BiIn3Sn (space group C2/m), Cd_In defect (next to 3 Bi, 6 In and 3 Sn), on 1 of 18 sublattice sites / PBEsol / change in volume per atom -0.614 %
pyrite-type N2Pd, Hf_Pd defect, on 1 of 8 sublattice sites / r²SCAN (remark: doubtful) / change in volume per atom -4.738 %
KNbO3 (space group P4mm), F substituting for O (next to 2 Nb), 1 in 24 / r²SCAN / change in volume per atom -0.357 %
Ag2CoF7Sc (space group Imma), Cl_F defect (next to 1 Sc), on 1 of 28 sublattice sites / r²SCAN (remark: not the ground state; doubtful: the cells may be in different spin or electronic states, so their differences needn't come from the stated change) / change in volume per atom 1.302 %
Al8LaMg3 (space group P3m1), Ge_Al defect (site 1 of 4), 4.17% Ge substitution / r²SCAN / change in volume per atom -0.065 %
Ca3MgN (space group Pm-3m), Fe substituting for Mg, 1 in 8 / r²SCAN (remark: doubtful: the cells may be in different spin or electronic states, so their differences needn't come from the stated change) / change in volume per atom -0.871 %
Al2B6N5P3 (space group P3m1), Se substituting for P (site 1 of 3), 16.7% Se / r²SCAN / change in volume per atom 4.813 %
SnTaTi2 (space group P4_2/mmc), Mn_Ti defect, on 1 of 16 sublattice sites / r²SCAN (remark: doubtful: the cells may be in different spin or electronic states, so their differences needn't come from the stated change) / change in volume per atom 0.102 %